Formula	Symmetry	System	Theory	Lattice strain perpendicular to the (0001) planes [%]
ScFe3Mn3Sn6 intermetallic	P6mm, no. 183	+0.75% biaxial strain parallel to (0001)	DFT-PBE	-0.318